First-principles data

According to rSCAN, Ti3VN4 (Cmmm) (ε_biax = -1.5% in the (001) plane) has a density of states within about 0.2 eV of the Fermi energy of 0.460 states/eV per atom.
According to r²SCAN, MnCu5As (P4/mmm) (under 5 GPa) has a density of states within about 0.2 eV of the Fermi energy of 0.432 states/eV per atom, a spin polarisation near the Fermi level of -17.64 % and a largest local spin magnetic moment μ_spin of 4.023 μB.
At the GGA-PBEsol level, Pb2SnHgTe4 (P2/m) shows a density of states within about 0.2 eV of the Fermi energy of 0.260 states/eV per atom.
According to GGA-PBEsol, Nb2Mo5 (C2/m) has a density of states within about 0.2 eV of the Fermi energy of 0.541 states/eV per atom, an arithmetic mean of the Voigt and Reuss shear moduli of 108.3 GPa, a Hill Young's modulus EH of 284.1 GPa, a ν (Hill average) of 0.312, a polycrystalline longitudinal sound velocity of 6.315 km s⁻¹ and a polycrystalline shear wave velocity of 3.301 km s⁻¹.
According to GGA-PBEsol, CuIn4Sb4S (R3m) has a density of states within about 0.2 eV of the Fermi energy of 0.491 states/eV per atom.
According to TASK, In2CuTiS4 (Amm2) (in the In2CuMnS4 lattice) has a density of states within about 0.2 eV of the Fermi energy of 0.328 states/eV per atom, a spin polarisation near the Fermi level of 83.96 % and a largest local spin magnetic moment μ_spin of 0.898 μB.
At the LDA level, Hf2Zr2CN3 (P3m1) (under 1.5 GPa) shows a density of states within about 0.2 eV of the Fermi energy of 0.261 states/eV per atom.
According to MS1, IrCoAl2 (P4/mmm) has a density of states within about 0.2 eV of the Fermi energy of 0.217 states/eV per atom, a ⟨vF⟩ of 6.033 10⁵ m/s, a spin polarisation near the Fermi level of 36.71 % and a largest local spin magnetic moment μ_spin of 0.616 μB.
At the rVV10 level, Ni2Te (Cmcm) (in the Ni2Se lattice) shows a density of states within about 0.2 eV of the Fermi energy of 1.054 states/eV per atom.
According to HISS, Pt3Ni4Cu (I4/mmm) (under 5 GPa) has a density of states within about 0.2 eV of the Fermi energy of 0.332 states/eV per atom, a spin polarisation near the Fermi level of -30.63 % and a largest local spin magnetic moment μ_spin of 0.957 μB.
According to r2SCAN-L, Cr2B (I4/mcm) (at 1.5 GPa) has a density of states within about 0.2 eV of the Fermi energy of 0.827 states/eV per atom.
At the WC level, tricobalt nitride (P6322) (in the ferromagnetic phase) shows a density of states within about 0.2 eV of the Fermi energy of 1.218 states/eV per atom, a spin polarisation near the Fermi level of -44.11 % and a largest local spin magnetic moment μ_spin of 0.877 μB.
At the r²SCAN level, Co8NiIr (P3m1) shows a density of states within about 0.2 eV of the Fermi energy of 0.725 states/eV per atom, a spin polarisation near the Fermi level of -51.19 % and a largest local spin magnetic moment μ_spin of 1.894 μB.
According to GGA-PBEsol, AgIn3Sb3 (I4mm) (under 6 GPa) has a density of states within about 0.2 eV of the Fermi energy of 0.490 states/eV per atom.
At the r²SCAN level, SnSbO4 (I-4m2) (in the SnBiO4 lattice) shows a density of states within about 0.2 eV of the Fermi energy of 0.204 states/eV per atom.
According to r²SCAN, V6WPd (I4/mmm) has a density of states within about 0.2 eV of the Fermi energy of 0.767 states/eV per atom, an arithmetic mean of the Voigt and Reuss shear moduli of 82.71 GPa, a Hill Young's modulus EH of 220.3 GPa, an elastic modulus C11 of 327.5 GPa, an elastic modulus C12 of 174.3 GPa and an elastic modulus C13 of 154.9 GPa.